Simulation summary

SrAs (strontium arsenide) (space group Immm), (100) surface, 13.7 Å slab by DFT-HSE06 => computed band-gap energy 0.53 eV
VNbCSn (space group P6̄m2) by HSE12 => computed band-gap energy 0.00 eV
intermetallic LaAuInGa₂ (100) surface (space group Imm2), 6.5 Å slab by DFT-r2SCAN => computed band-gap energy 0.00 eV
RbLiGeF6 (space group P312), (11-20) surface, 5.2 Å film by HISS+SOC => computed band-gap energy 9.64 eV
Cd10S2Te3Se5 (space group Pm) by DFT-HSE06 => computed band-gap energy 1.18 eV
SrPd₂Sb (strontium palladium antimonide) (space group Pnma), (100) surface, 3.9 Å slab by HISS+SOC => computed band-gap energy 0.00 eV
Mg₂RuH₆ (magnesium ruthenium hydride) (space group Fm3̄m) by HSE12 => computed band-gap energy 5.02 eV
Rb₅H₃Cl₂ (010) surface (space group C2/m), 6.5 Å slab by r2SCAN+D4 (remark: doubtful: the cells may differ in a second way, such as a distortion that only some of them made, so their differences needn't come from the stated change) => computed band-gap energy 3.25 eV
BaSbAs2 (space group C2/m) by DFT-HSE06 => computed band-gap energy 0.00 eV
intermetallic Ti₄Ru (112̄0) surface (space group R3̄m), 4.4 Å slab by DFT-HSE06 => computed band-gap energy 0.00 eV
intermetallic Rh₅CuAl₄ (space group P4/mmm) by HISS => computed band-gap energy 0.00 eV
MgSnO₂ (magnesium tin oxide) (space group Pmm2) by HISS => computed band-gap energy 2.04 eV